Simulation summary

ωB97M-V//ωB97X-D3(BJ) gives bond cleavage in gaseous CrF2⁻ yielding CrF⁻ and a neutral F atom (remark: not checked against measurements) a dissociation energy D_0 of 5.75 eV.

ωB97M-V//ωB97X-D3(BJ) predicts that the dissociation of Ta(SH)⁺ into Ta⁺ and SH in the gas phase (remark: not checked against measurements; an atom's spin-orbit lowering may be too small) has a dissociation energy D_0 of 3.64 eV.

ωB97M-V//ωB97X-D3(BJ) gives the gas-phase dissociation SiH3(NsBu2)⁺ → SiH2(NsBu2)⁺ + H (remark: not checked against measurements) a dissociation energy D_0 of 2.05 eV.

ωB97M-V//ωB97X-D3(BJ) gives the gas-phase dissociation HfCp2(OMe)2⁻ → HfCp2(OMe)⁻ + OCH3 (remark: not checked against measurements; more diffuse functions might bind the anion more; the ion is at best metastable) a dissociation energy D_0 of 3.93 eV.

ωB97M-V//ωB97X-D3(BJ) predicts that the gas-phase dissociation Ir(MeCp)(C4H6)⁺ → Ir(C4H6)⁺ + MeCp (ligand: butadiene) (remark: not checked against measurements) has a dissociation energy D_0 of 5.01 eV.

ωB97M-V//ωB97X-D3(BJ) gives the gas-phase dissociation Bi(NMe2)2⁺ → Bi(NMe2) + NMe2⁺ (remark: not checked against measurements; a ground state's spin is unsure; the ion is taken intact, though it has a lower isomer) a dissociation energy D_0 of 4.04 eV.

ωB97M-V//ωB97X-D3(BJ) gives the gas-phase dissociation SiCl2(OSiMe3)⁻ → SiCl(OSiMe3)⁻ + Cl (remark: not checked against measurements) a dissociation energy D_0 of 4.89 eV.

ωB97M-V//ωB97X-D3(BJ) predicts that the gas-phase dissociation AlMe2(OMe)⁺ → AlMe2⁺ + OCH3 (remark: not checked against measurements) has a dissociation energy D_0 of 1.98 eV.

ωB97M-V//ωB97X-D3(BJ) gives the gas-phase dissociation Co(SiCl3)(CO)⁺ (rearranged) → Co(CO)⁺ + SiCl3 (remark: not checked against measurements) a dissociation energy D_0 of 2.17 eV.

ωB97M-V//ωB97X-D3(BJ) gives removal of a neutral CO fragment from RhH(CO)3⁺ in vacuum to leave RhH(CO)2⁺ (remark: not checked against measurements) a dissociation energy D_0 of 1.07 eV.

ωB97M-V//ωB97X-D3(BJ) gives gas-phase elimination of the SH⁻ anion from MoCl5(SH)⁻ to leave MoCl5 (remark: not checked against measurements; far from the other functionals) a dissociation energy D_0 of 3.01 eV.

ωB97M-V//ωB97X-D3(BJ) gives the gas-phase dissociation Co(CO)3(NO)⁺ → Co(CO)2(NO) + CO⁺ (remark: not checked against measurements; spin-contaminated) a dissociation energy D_0 of 7.86 eV.

ωB97M-V//ωB97X-D3(BJ) gives the gas-phase dissociation Hf(NMe2)4⁻ → Hf(NMe2)3⁻ + NMe2 (remark: not checked against measurements; the ion is at best metastable) a dissociation energy D_0 of 3.32 eV.

ωB97M-V//ωB97X-D3(BJ) predicts that the gas-phase dissociation SiCpCl3⁻ → SiCpCl2 + Cl⁻ (remark: not checked against measurements) has a dissociation energy D_0 of 1.64 eV.

ωB97M-V//ωB97X-D3(BJ) gives the gas-phase dissociation Al(allyl)2⁻ → Al(allyl) + allyl⁻ (remark: not checked against measurements) a dissociation energy D_0 of 1.89 eV.

ωB97M-V//ωB97X-D3(BJ) predicts that the splitting of AlBr3(CO)⁺ in vacuum into neutral AlBr3 and the CO cation (remark: not checked against measurements) has a dissociation energy D_0 of 4.67 eV.

ωB97M-V//ωB97X-D3(BJ) predicts that the gas-phase dissociation SiMe3(NEtMe)⁺ → SiMe3 + NEtMe⁺ (rearranged) (remark: not checked against measurements) has a dissociation energy D_0 of 1.86 eV.

ωB97M-V//ωB97X-D3(BJ) predicts that the gas-phase dissociation Hf(NMe2)(OMe)⁺ → Hf(OMe) + NMe2⁺ (remark: not checked against measurements; a ground state's spin is unsure; the ion is taken intact, though it has a lower isomer) has a dissociation energy D_0 of 6.61 eV.

ωB97M-V//ωB97X-D3(BJ) predicts that the gas-phase dissociation RhCp(PH3)⁻ → Rh(PH3)⁻ + Cp (remark: not checked against measurements; a ground state's spin is unsure) has a dissociation energy D_0 of 3.57 eV.

ωB97M-V//ωB97X-D3(BJ) gives the breakup of the free Y(SH)⁺ cation into a neutral Y atom and the fragment ion SH⁺ (remark: not checked against measurements; an atom's spin-orbit lowering may be too small) a dissociation energy D_0 of 7.84 eV.

ωB97M-V//ωB97X-D3(BJ) gives the gas-phase dissociation ZnCl(OPh)⁺ → ZnCl⁺ + OPh (remark: not checked against measurements) a dissociation energy D_0 of 3.78 eV.

ωB97M-V//ωB97X-D3(BJ) predicts that bond cleavage in gaseous ScCl3(AsH3)⁻ yielding ScCl2(AsH3)⁻ and a neutral Cl atom (remark: not checked against measurements; a ground state's spin is unsure) has a dissociation energy D_0 of 5.67 eV.

ωB97M-V//ωB97X-D3(BJ) gives the gas-phase dissociation Te(OH)(OiPr)⁺ → Te(OH)⁺ + OiPr (remark: not checked against measurements) a dissociation energy D_0 of 3.09 eV.

ωB97M-V//ωB97X-D3(BJ) predicts that the gas-phase dissociation SnMe2F⁺ → SnMe2 + F⁺ (remark: not checked against measurements) has a dissociation energy D_0 of 14.39 eV.

ωB97M-V//ωB97X-D3(BJ) predicts that Cl loss from SiCl3(NH2)⁺ to give SiCl2(NH2)⁺ in the gas phase (remark: not checked against measurements) has a dissociation energy D_0 of 1.68 eV.

ωB97M-V//ωB97X-D3(BJ) predicts that the gas-phase dissociation Ru(C2Me2)(CO)4⁻ (in loosely held pieces) → Ru(CO)4⁻ + MeC≡CMe (C2Me2: 2-butyne) (remark: not checked against measurements) has a dissociation energy D_0 of 0.10 eV.

ωB97M-V//ωB97X-D3(BJ) predicts that the gas-phase dissociation Si(OMe)3(StBu)⁻ (in loosely held pieces) → Si(OMe)3 + StBu⁻ (remark: not checked against measurements) has a dissociation energy D_0 of 2.44 eV.

ωB97M-V//ωB97X-D3(BJ) predicts that the gas-phase dissociation CF3CF2CH3⁻ (much stretched) → CH3CFCF3⁻ + F (parent molecule: 1,1,1,2,2-pentafluoropropane) (remark: not checked against measurements; the ion is at best metastable) has a dissociation energy D_0 of 2.87 eV.

ωB97M-V//ωB97X-D3(BJ) gives the gas-phase dissociation VCl3(NMe2)⁺ → VCl2(NMe2) + Cl⁺ (remark: not checked against measurements; the double hybrid and the other functionals disagree) a dissociation energy D_0 of 7.68 eV.

ωB97M-V//ωB97X-D3(BJ) gives the gas-phase dissociation SnH3Br⁻ → SnH3⁻ + Br (remark: not checked against measurements) a dissociation energy D_0 of 2.18 eV.

ωB97M-V//ωB97X-D3(BJ) predicts that the gas-phase dissociation CrCp⁻ → Cr⁻ + Cp (remark: not checked against measurements) has a dissociation energy D_0 of 2.74 eV.

ωB97M-V//ωB97X-D3(BJ) gives removal of a neutral O2CH fragment from Ni(O2CH)2⁺ in vacuum to leave Ni(O2CH)⁺ (remark: not checked against measurements) a dissociation energy D_0 of 2.62 eV.